With r2SCAN, we obtain for N3 Re1 Sr1 in C2/c an effective hole mass 7° away from the [101] direction of 5.8 mₑ, an effective hole mass along a direction tilted 23° from the c axis of 7.1 mₑ and an effective mass of holes in the b direction of 13 mₑ.
Calculations on Br1 I5 Tl6 in C2/m with r²SCAN+rVV10 yield an effective hole mass 4° away from the [10−1] direction of 0.38 mₑ, an effective hole mass 4° away from the [101] direction of 0.41 mₑ and an effective mass of holes in the b direction of 0.44 mₑ.
Calculations on Ge2 Mn1 Na2 S6 in Cc with r2SCAN yield a hole effective mass mh* at 18° from the (001) normal of 3.8 mₑ, an effective mass of holes in the b direction of 9.7 mₑ and an effective mass of holes at 18° to the a-axis of 10 mₑ.
With r2SCAN, we obtain for Na1 O8 Pa2 W1 in Cmmm a mh* along a of 4.4 mₑ, a hole mass parallel to the c-axis of 19 mₑ and an effective mass of holes in the b direction of 27 mₑ.